Simulation summary

formula; symmetry; theory; remark; result
hexagonal La2YScO6; P-6m2, No. 187; DFT-r2SCAN; -; "hole effective mass mh* harmonically averaged over directions 1.593 m₀; maximum zone-centre phonon frequency ω_max of the modelled cell 646.5 1/cm; formation energy referenced to the P-6m2 phases of LaYO3 and LaScO3 16.92 meV atom⁻¹"
rhombohedral Ca2AuN; R3m, No. 160; mBEEF; -; hole effective mass mh* harmonically averaged over directions 3.144 m₀
tetragonal Mg2CdZnTe4; I-4, No. 82; r2SCAN+D4; -; hole effective mass mh* harmonically averaged over directions 0.348 m₀
trigonal Cd6Se3TeS2; P31m, No. 157; DFT-r2SCAN; -; "hole effective mass mh* harmonically averaged over directions 0.338 m₀; maximum zone-centre phonon frequency ω_max of the modelled cell 271.7 1/cm; formation energy referenced to the P3m1 phases of Cd2SeTe and Cd2SeS -3.973 meV atom⁻¹"
CsRbKBi; F-43m; DFT-PBEsol; doubtful; hole effective mass mh* harmonically averaged over directions 0.656 m₀
rhombohedral LaAl4AgS8; R3m, No. 160; MVS; -; hole effective mass mh* harmonically averaged over directions 0.899 m₀
monoclinic Li2ScYSe4; P2/m, No. 10; DFT-PBEsol; -; "hole effective mass mh* harmonically averaged over directions 0.537 m₀; Hill-averaged shear modulus GH 30.47 GPa; aggregate Young's modulus Y (VRH) 75.38 GPa; Hill-averaged Poisson ratio 0.237; longitudinal wave speed cL in a polycrystal 4.398 km s⁻¹"
orthorhombic BaSrMgAs2; Cmc21, No. 36; GLLB-SC; -; hole effective mass mh* harmonically averaged over directions 0.654 m₀